Computed values

PBEsol gives a (110)-oriented AuCuAl4 surface [Cmme] (thickness t = 11.0 Å) (remark: doubtful) a density of states at the Fermi level of 0.294 states/eV per atom.